DFT results

| compound | symmetry | case | functional | excess broken bonds over the flat terrace per repeat unit of the step edge (bond length ≤ 2.98 Å) | period along the step edge [Å] | height difference between adjacent terraces [Å] |
|---|---|---|---|---|---|---|
| AlNi | Pm-3m | step along [010] on the Al-terminated (100) surface, (401) vicinal, 11.4 Å terraces, step height 1 layer, no reconstruction, 2nd-lowest-energy edge termination (PBEsol, midpoint μ), min. CN = 6 at Al, Al excess 0.5 atoms/period vs bulk + terraces | PBEsol | 6 | 2.86 | 2.86 |